Simulation summary

DFT (PBEsol) gives Sn at the Al position (site 2 of 2) in tetragonal VFe4Al3 (P4/mmm) (substituted fraction x = 1/12) (remark: doubtful: the average over energy may be far from the value at the Fermi level itself, and can even change the other way) a degree of spin polarisation around EF of -39.67 %.